Computed values

[PBEsol ΔSCF on r²SCAN geometries] zinc-blende ZnSe in F-43m, Ti on Zn's site, charge +2, atom: Se with 1 Ti at 2.42 Å and 3 Zn at 2.57 to 2.58 Å, 2.4 Å from the defect (remark: such values missed their lab check, which had only other elements): Se 3d core-level shift (CLS) referenced to the ideal bulk crystal = 0.84 eV